DFT results

Compound; System; Functional; Remark; Reactive adsorption energy E_ads vs. gas-phase adsorbate (more negative = stronger binding) [eV]
CF₃COOH bound to hydroxylated monoclinic ZrO₂(1̄11), areal density of bridging OH 4.5/nm²; coverage 0.75 per nm², reacted: split into C2O2F3 (on Zr) and H (on O), 1 O-H bond opened; ωB97M-V//r2SCAN+rVV10; "not checked against measurements; other products may be lower"; -2.16